Calculated properties

Q: What does r²SCAN give for electron self-trapping in Cd$_{2}$BeO$_{3}$ (Cmc2$_{1}$, orthorhombic) (remark: no self-trapped carrier was found)?
A: The trapping energy is 0.00 eV.

Task: estimate the r²SCAN with HSE06 band edges result for silver-site strontium in AgInW$_{2}$O$_{8}$ (P2/c, monoclinic) (remark: further charges may be stable).
Answer: emission width at 300 K (hole capture at charge 0) 0.56 eV

Q: What does DD-RSH-CAM give for silver-site dysprosium in BaAgTeF (P4/nmm, tetragonal) (remark: 4f levels left out)?
A: The transition level above valence band (-1/-2) is 2.96 eV and the transition level below conduction band (-1/-2) is 0.14 eV.

Task: estimate the r²SCAN+U+rVV10 result for Mn3BrCl7 (P3m1).
Answer: nearest neighbours (Mn–Cl) 2.39 Å and nearest neighbours (Mn–Br) 2.69 Å

Q: What does r²SCAN give for Zn2SnGeAs4 (I-4)?
A: The energy above hull is 6 meV/atom, the cohesive energy is 2.93 eV/atom, the density is 5.40 g/cm³ and the formation energy with spin-orbit coupling is -0.238 eV/atom.

Q: What does r²SCAN+rVV10 give for Rb$_{3}$BAs$_{2}$ (110) (C2/c, monoclinic) (RbAs termination above Rb)?
A: The filled surface states above valence top is 0.17 eV and the tensile surface stress averaged over directions is 0.1 N/m.

Q: What does r²SCAN with HSE06 band edges give for the scandium self-interstitial in ScWN$_{3}$ (P2$_{1}$/m, monoclinic) (remark: further charges may be stable)?
A: The transition level above valence band (+3/+2) is 1.67 eV and the transition level below conduction band (+3/+2) is 0.92 eV.

Q: What does r²SCAN+rVV10 give for La$_{3}$TiSb$_{5}$ (10$\bar{1}$1) (P6$_{3}$/mcm, hexagonal) (half a plane of TiSb$_{2}$ termination above La)?
A: The outer atoms move out from slab middle (Sb) is 0.07 Å and the outer atoms move out from slab middle (Ti) is -0.32 Å.

Q: What does HSE give for full-Heusler Ru$_{2}$TiSi (110) (Ru$_{2}$TiSi termination above Ru$_{2}$TiSi, from the bulk band edges)?
A: The electron affinity is 3.33 eV.

Q: What does r²SCAN+rVV10 with HSE06 band edges give for a silver vacancy in AgIn$_{3}$P$_{2}$Te$_{2}$ (P$\bar{4}$m2, tetragonal) (in the growth that favours it most)?
A: The formation energy with Fermi level at valence band top (charge 0) is 0.42 eV and the formation energy with Fermi level at valence band top (charge -1) is 0.47 eV.

Q: What does r²SCAN with HSE06 band edges give for Si vacancy in BaSi7P10 (P1) (site 1a at 0.49 0.64 0.52) (remark: further charges may be stable)?
A: The zero phonon line (hole capture at charge -2) is 0.85 eV, the relaxation energy (hole capture at charge -2) is 0.20 eV, the mean phonon energy (hole capture at charge -2) is 35 meV, the lower bound on the Huang Rhys factor (hole capture at charge -2) is 5.8, the classical barrier to nonradiative capture (hole capture at charge -2) is 0.52 eV and the emission peak if radiative (hole capture at charge -2) is 0.65 eV.

Task: estimate the r²SCAN result for yttrium-site hafnium complexed with yttrium-site aluminum in cubic Y$_{2}$O$_{3}$ (Ia$\bar{3}$, cubic).
Answer: transition level above valence band (+2/+1) 0.04 eV, transition level above valence band (+1/0) 4.25 eV and transition level above valence band (0/-1) 4.75 eV